Computed values

Crystal & System & Method & Remark & Enthalpy at 298 K relative to the separated reactants [kJ/mol] \\
\hline
product complex of the gas-phase protolysis MnCp2 + PH3 → Mn(PH2)Cp + CpH & sextet & PBE0-D3(BJ)//ωB97X-D3(BJ) & not checked against measurements; a ground state's spin is unsure & 29.9 \\
the reactant complex of the gas-phase oxidative addition Mo(EtCp)2 + CH3CH2I → Mo(C2H5)(EtCp)2I & triplet & PW6B95-D3(BJ)//ωB97X-D3(BJ) & not checked against measurements & -20.6 \\